- In7VSe8 (P-6m2), closely spaced dopants: HSE06+D3(BJ) (remark: doubtful: it includes the strain energy of another functional's geometry) pair association energy (negative favors association) 1.810 eV
- Sn6Ti3S6P2Se10 (P1), closely spaced dopants: r²SCAN+D3(BJ) (remark: doubtful: it includes the strain energy of another functional's geometry) pair association energy (negative favors association) 0.037 eV
- Al4PbV7C4 (Cm), dopants far apart: PET-OMAD-S (machine-learned potential) pair association energy (negative favors association) -0.453 eV
- AuAs2OF11 (P1), closely spaced dopants: r2SCAN (remark: doubtful: it includes the strain energy of another functional's geometry) pair association energy (negative favors association) 0.618 eV
- Sc6Y6ON11 (C2), intermediate pair: PBEsol (remark: doubtful: the reference from which the result counts may be unsound) pair association energy (negative favors association) 0.362 eV
- PbMo7Nb4Ti4 (Immm), closely spaced dopants: PBEsol (remark: doubtful) pair association energy (negative favors association) -0.064 eV
- ordered In3Se3.5S0.5 (C2/m), closely spaced dopants: LDA (remark: doubtful: it includes the strain energy of another functional's geometry) pair association energy (negative favors association) -0.020 eV
- Mg7CdRh4 (C2/m), close pair: HSE06 (remark: doubtful: it includes the strain energy of another functional's geometry) pair association energy (negative favors association) 0.000 eV